At the LDA level, the (100) surface plane of BeZnSn2As4 (space group I-42m) (t_film = 5.8 Å) shows a computed band gap Eg of 0.00 eV.

At the r²SCAN level, the (100) surface plane of K2CdSiTe4 (space group I-42m) (t_film = 4.2 Å) shows a computed band gap Eg of 2.21 eV.